First-principles data

compound, space group, theory, plasma frequency [eV], RMS Fermi velocity [×10⁵ m/s], ρλ [×10⁻¹⁶ Ω m²], min. plasma freq. [eV], max. plasma freq. [eV], ρλ product along the best axis [×10⁻¹⁶ Ω m²]
barium magnesium tin silicide (Ba2Mg2SnSi), No. 99, r2SCAN meta-GGA, 1.22, 4.46, 156, 0.74, 1.40, 125
lanthanum tin oxide (La2SnO2), No. 139, r2SCAN meta-GGA, 4.04, 6.86, 26.9, 0.59, 4.92, 18.6